r2SCAN run on orthorhombic Ni4CuAl3 (space group Cmmm), spin-orbit: if heavy finished: r2SCAN logarithmically averaged phonon energy ħω_log, with the spin-orbit coupling correction if any = 19.5 meV, product λ⟨ω²⟩ of EPC constant and mean square phonon frequency in r2SCAN, with any SOC correction = 137 meV², depairing current density J_d of the defect-free crystal = 0.00 MA/cm²
HSE06 run on 1:2 ordered perovskite Ba3MgTa2O9 finished: formation enthalpy = -3.12 eV/atom
ensemble Monte Carlo (on r2SCAN's valleys corrected by HSE06, with an input set by hand) run on monoclinic Cs2GeSe3 (space group C2/m), bands: hse06, direction: fastest, kelvin: 300, field: 20, length: 50, alpha: 0.52 (remark: with an input chosen by hand, still rising where the simulation ends) finished: maximum of the electron velocity–field curve = 0.33 10⁷ cm/s
r2SCAN, with independent particles run on tetragonal YTcSi (space group P4/nmm) finished: film k at 365 nm = 2.52, film n at 365 nm = 2.38
r2SCAN run on orthorhombic Hf2NbAl (space group Cmcm) finished: modulus of elasticity in shear = 52 GPa, Young's modulus = 137 GPa
strained cells' levels (r2SCAN, without spin-orbit coupling) run on trigonal ZrGe2O6 (space group P-31m) finished: deformation potential E_def of the valence band = 2.1 eV
r2SCAN's bands fitted to HSE06's (with spin-orbit coupling) run on tetragonal MgCd4Se5 (space group I-4) finished: band gap used in the calculation (HSE06 with spin-orbit coupling) = 1.81 eV
r2SCAN run on rocksalt CdS (space group Fm-3m) finished: theoretical density = 5.92 g/cc, decomposition energy (negative if stable) = 80 meV per atom, cohesive energy (E_coh) = 2.74 eV/atom; vs observed: CdS (greenockite, hexagonal, P63mc): density = 4.82 g/cm³; CdS (phase not stated): cohesive energy = 128 kcal/mol (atomization energy per formula unit)
r2SCAN run on tetragonal OsGa3 (212) surface (space group P42/mnm) (remark: may be polar) finished: surface energy γ = 1.60 J m⁻²
r2SCAN run on scheelite-type HfGeO4 finished: static dielectric constant κ = 16.2
r2SCAN+U run on jacobsite (MnFe2O4) finished: formation enthalpy = -1.83 eV/atom; vs observed: formation enthalpy = -1.814 eV/atom (spinel, 298 K, galvanic cell EMF)
r2SCAN, at 300 K with vibrations run on MnNi4 (space group I4/m) finished: r2SCAN volume at 300 K including vibrational effects = 11.25 A^3/atom
r2SCAN with independent particles and HSE06's gap, at long wavelengths run on BaMnPF (space group P4/nmm), gap: HSE06, wavelength: 248, thickness: 500 finished: static refractive index in the independent-particle approximation = 2.56, IPA birefringence Δn(0) in the static limit = 0.341
strained cells' stresses (r2SCAN) run on orthorhombic Mg2InSbN4 (space group Pmn21) finished: longitudinal modulus used as AMSET input = 217 GPa
r2SCAN with the coupling to phonons run on monoclinic Zr2NiGa3 (space group Cm) finished: Sommerfeld coefficient γ (r2SCAN, SOC-corrected where applicable) = 8.63 mJ/(mol K²)
r2SCAN run on orthorhombic Sc2SbO (space group Pmmn) finished: bulk modulus B_0 = 104 GPa
a thermal average over PBEsol's bands (fitted to HSE06's, with spin-orbit coupling) run on tetragonal CdZnSi2P4 (space group I-4) finished: electron conductivity effective mass (HSE06) = 0.406 m_e
r2SCAN run on monoclinic LaMg3Ir (001) surface (space group P21/m) finished: surface energy γ = 0.67 J m⁻²
r2SCAN run on GdFe4B (space group P6/mmm), (21-31) surface finished: surface energy γ = 2.29 J m⁻²
the RPA on the rivals' mixture (on r2SCAN's orbitals) run on tetragonal TaNbO4 (space group I41) finished: energy above the mixture of competing phases (RPA) = 43 meV per atom
r2SCAN with the gap of HSE06, with independent particles run on monoclinic GeSiS3 (space group P21/c), gap: HSE06, wavelength: 193, period: 100, width: 30, height: 270 finished: film n at 193 nm = 2.55, film k at 193 nm = 1.72
r2SCAN run on tetragonal TiGaAl2 (110) surface (space group I4/mmm) finished: electron work function = 4.17 eV
r2SCAN+rVV10 run on BiScSe3 (space group P21/m) finished: total magnetic moment per atom = 0.00 Bohr magnetons per atom
HSE06 run on hexagonal Pr3TiSb5 (space group P63/mcm) (remark: 4f levels left out) finished: theoretical VBM–CBM gap = 0.00 eV